Calculated properties

Compound & Case & Theory & Remark & Result \\
\hline
amorphous InGaZnO4 (cooled at 3 K/ps) & O atom (bonded to 2 In, 1 Ga and 1 Zn; 2.72 Å from the defect) at an O vacancy (charge +2; the missing O was bonded to 1 In, 2 Ga and 1 Zn; nearest metals In at 2.2 Å, Zn at 2.4 Å, Ga at 2.5 Å, Ga at 2.8 Å and In at 3.1 Å) & HSE06 on r2SCAN geometries & such values missed their lab check; a learned potential made the glass & ¹⁷O NMR quadrupolar coupling parameter C_Q -4.03 MHz \\
Ni interstitial in a-Si3N4 & charge state +1, EF at midgap, averaged over the lowest-energy site of each cell & r2SCAN & not checked against measurements; a learned potential made the glass; the guest binds to a flaw of the glass in some cells & insertion energy relative to bulk Ni 1.36 eV; E_sol (ref. free Ni atom) -3.23 eV \\
gaseous SF3Br & name: bromotrifluorosulfur & ωB97M-V//ωB97X-D3(BJ) & - & adiabatic ionization potential 9.62 eV \\
a-Al2O3 with a surface OH coverage of 7.2 per nm² & tetrakis(dimethylamido)hafnium adsorbed on a full inhibitor layer of ethanol (bound by EtOH + OH* → C2H5O* + H2O; 5.4 per nm²), lateral cell area: 1.11 nm² & ωB97M-V//r2SCAN+rVV10 & not checked against measurements; one patch of a glass that a learned potential made; the slab has a lower form & non-dissociative adsorption energy (negative if bound) -0.93 eV \\
amorphous SiO2 with 4.1 OH per nm² & reaction O-H* + CCTBA → O-Co2(CO)6(C6H10·H)* (CCTBA = dicobalt hexacarbonyl tert-butylacetylene), 1.45 nm² cell, gas at 10 Pa & transition-state theory on HSE06-D3(BJ)//r2SCAN+rVV10 & r2SCAN+rVV10 missed its lab check on sticking probabilities; one patch of a glass that a learned potential made; the adsorbed and transition states count from slightly different forms of the surface; the reference surface relaxed to a lower form; the slab has a lower form; with estimated vibrations & log10 k_fwd (k_fwd in s⁻¹, adsorbed reactant) at 250 °C 0.0 \\
one Rh atom on unsupported monolayer 1H-MoS2 with a 21.8° tilt boundary of pentagon-heptagon pairs, Mo-Mo bonded & - & r2SCAN+rVV10 & not checked against measurements; leaving the opening costs more & trans-sheet penetration energy barrier measured from the as-landed position 1.48 eV \\
gas-phase dissociation HfCl4(NCMe)⁺ → HfCl4⁺ + MeCN & NCMe: acetonitrile & ωB97M-V//ωB97X-D3(BJ) & not checked against measurements & ΔE_diss(0 K) 2.51 eV \\
isolated neutral Na–Zn atom pair & lowest electronic state found, positive when Zn carries the partial positive charge & scalar-relativistic r2SCAN & - & permanent dipole moment (PDM) at R = 1 Å -3.56 D; permanent dipole moment (PDM) at R = 1.1 Å -3.67 D; permanent dipole moment (PDM) at R = 1.2 Å -3.74 D; permanent dipole moment (PDM) at R = 1.3 Å -3.80 D; permanent dipole moment (PDM) at R = 1.4 Å -3.85 D; permanent dipole moment (PDM) at R = 1.5 Å -3.90 D \\
Si0.5Ge0.5(100)-(2×1), with one H on each dimer atom & etch step (*Si)Ge(OH)3 + H2O(g) → *SiH + Ge(OH)4(g) (H2O breaking the last Ge-Si back bond; once the site has reacted with 2 H2O), at the Ge that starts bonded to O at 1.78, O at 1.79, O at 1.80 and Si at 2.39 Å, whose 2.39 Å bond breaks, 1.22 nm² cell & r2SCAN+rVV10 & may include the relief of strain in an etched pit; one random arrangement of the alloy & Δμ per cell along the outward normal (final minus initial surface, any gaseous product removed) -0.04 e Å \\
gas-phase ion-pair formation e⁻ + Zr(NEt2)2 → Zr(NEt2)⁻ + NEt2⁺ (rearranged) + e⁻ & - & ωB97M-V//ωB97X-D3(BJ) & not checked against measurements; a ground state's spin is unsure; spin-contaminated & Eth (thermochemical, 0 K) 8.43 eV \\
hexagonal WSe2 (2H, P63/mmc) with 6.25% N occupancy of the Se site (2.0×10²¹ N atoms/cm³) & layered bulk, neutral dopants in a periodic supercell, undoped r2SCAN+rVV10 lattice parameters, without SOC & TASK on r2SCAN+rVV10 geometries & not checked against measurements; its carriers are neither clearly free nor bound; the valence band edge is ill-defined & theoretical mean in-gap impurity-band position ⟨EIB⟩ − E_VBM 0.11 eV; theoretical lower edge of the in-gap impurity band relative to the VBM -0.38 eV; theoretical upper edge of the in-gap impurity band relative to the VBM 1.14 eV; occupied fraction of the impurity-derived gap states 50 %; N character of the in-gap impurity band 10 %; weight on the first coordination shell of N of the impurity band (IB) within the bandgap 62 % \\
the reaction CH3CH2C(O)CHCHCCH* → CH3CHC(O)CHCHCCH* + H* on Mo(110) & - & harmonic transition-state theory on optB88-vdW//rev-vdW-DF2 & the same calculation in rev-vdW-DF2 missed its lab check on barriers & log10 of the forward rate constant in s⁻¹ at 200 °C 8.5; log10 of the forward rate constant in s⁻¹ at 300 °C 9.2; log10 of the forward rate constant in s⁻¹ at 400 °C 9.8; log10 of the backward rate constant in site⁻¹ s⁻¹ at 300 °C and unit coverages 5.7; common logarithm of the reaction probability per molecule striking the surface from the gas at 300 °C 0.0 \\